Calculated properties

[r2SCAN meta-GGA] tetragonal ScNbNi4Al2 in P4/mmm: mean interband ε2 from 800 to 2500 nm = 27
[r2SCAN meta-GGA] hexagonal HfMoAs in P-62m: states at Fermi level with spin-orbit coupling = 0.34 per eV per atom